Computed values

- bare NiAl(110), surface Ni atom (bonded to 6 Al and 4 Ni, and to Ta of the adsorbate; 0.1 Å below the adsorbate-free surface's top heavy atom) beside intact adsorbed TaCl5, coverage 1.08 per nm²: r²SCAN+rVV10 shortest bond length Ni-Al 2.44 Å, longest bond length Ni-Al 2.50 Å, shortest bond length Ni-Ni 2.79 Å, longest bond length Ni-Ni 2.91 Å, bond length Ni-Ta (to the adsorbate) 2.41 Å